Simulation summary

At the r²SCAN level, a chemically disordered alloy of PdxRh1−xTe (x = 0.75) (P6_3/mmc, hexagonal) shows a mean nearest neighbour distances (Pd–Pd) of 2.87 Å, a mean nearest neighbour distances (Pd–Rh) of 2.89 Å, a mean nearest neighbour distances (Pd–Te) of 2.81 Å, a mean nearest neighbour distances (Rh–Rh) of 2.94 Å and a mean nearest neighbour distances (Rh–Te) of 2.73 Å.

According to r²SCAN, a chemically disordered alloy of Ni1−xPdx (x = 0.746) (Fm-3m, cubic) has a mean nearest neighbour distances (Ni–Ni) of 2.69 Å, a mean nearest neighbour distances (Ni–Pd) of 2.68 Å and a mean nearest neighbour distances (Pd–Pd) of 2.74 Å.